When an O atom (in C6H5CoO; bonded to C, and to Ti of the surface) of the adsorbed product of the step CoCp(CO)2 → Co(C5H5)(CO)* + CO* on bare TiN(100) (coverage 0.86 per nm²) is calculated with RPBE ΔSCF on r2SCAN+rVV10 geometries (remark: its lab check passed, but had no case like this; the product may have lower forms), the O 1s core-level binding energy relative to EF (calibrated against one experimental peak) is 532.12 eV. When a surface O atom (bonded to H and 2 Al, and to Mg of the adsorbate; 0.1 Å above the adsorbate-free surface's top heavy atom) beside the adsorbed product of the step O-H* + O-Mg(C5H5)* → (O)2Mg* + CpH (earlier: MgCp2 binds at O-H and loses Cp as CpH) on hydroxylated α-Al2O3(0001), with 15.3 bridging OH per nm² (coverage 0.73 per nm²) is calculated with HSE06 ΔSCF on r2SCAN+rVV10 geometries (remark: its lab check passed, but had no case like this; the product may have lower forms), the O 1s core-level binding energy (CLBE, from the surface's pre-adsorption vacuum level, aligned to one measured peak) is 536.63 eV and the ΔEB(O 1s) relative to the substrate line is 2.47 eV.